Computed values

Compound & Symmetry & Theory & Result & measured \\
\hline
FeCoLi4S4 & Cm & r²SCAN & density 2.80 g/cm³; formation energy with respect to competing phases 67 meV/atom; cohesion energy 3.81 eV per atom & - \\
Al2LiO4 & Fd-3m & r²SCAN & modulus of rigidity 66 GPa; E-modulus 171 GPa & - \\
Al4In3NaSe8 & P1 & HSE06 & calculated E_gap 1.12 eV & - \\
Fe3O4 & R-3 & HSE06 & calculated minimum direct energy gap 2.42 eV; density 3.97 g/cm³; formation energy with respect to competing phases 38 meV/atom & Fe3O4 (inverse spinel, Fd-3m): density = 5.2 g/cm³ \\